Calculated properties

[r2SCAN meta-GGA] MgZr5Ru4 [P4/mmm]: interband ε2 (3 eV) = 16, interband ε2 (5 eV) = 13
[r2SCAN meta-GGA] RhIrPt2 [Pmm2, no. 25]: interband ε2 (3 eV) = 13, interband ε2 (5 eV) = 4.1